Simulation summary

WO(PO4) [Pna21] / r2SCAN+U / magnetic moment per atom: 0.14 μ_B/atom